aqueous conversion of [HfF(OH)4(H2O)]⁻ (octahedral, singlet) to [HfF(OH)4(H2O)2]⁻ (capped trigonal prismatic, singlet), reaction balanced with liquid water
functional: ωB97M-V/SMD//B3LYP-D4 with 12 explicit outer waters and a learned potential's vibrations
remark: not checked against measurements; unsure by about 10 kJ/mol
ΔG°(25 °C): 13.0 kJ/mol

aqueous conversion of [Sc(SO4)(OH)(H2O)5] (pentagonal bipyramidal, singlet, ligand bound by 1 sulfuryl O) to [Sc(SO4)(OH)(H2O)3] (octahedral, singlet, ligand bound by 2 sulfuryl O), balanced by liquid water; ligand, in any protonation state: sulfate
functional: LC-ωPBE-D3(BJ)/SMD//B3LYP-D4 with no outer waters
remark: not checked against measurements
ΔG°(25 °C): -18.7 kJ/mol